| Compound | Space group | Case | Method | Result |
|---|---|---|---|---|
| VGaO4 | I-4 | - | PBEsol | incompressibility 9 GPa |
| Al6GaBN8 | F-43m | under 6 GPa | PBE0 | calculated lowest direct bandgap 5.224 eV |